1. GeSiO4 (C2221, no. 20), +1% biaxial strain in the (010) plane: HSE06+D3(BJ) calculated Eg (direct) 6.302 eV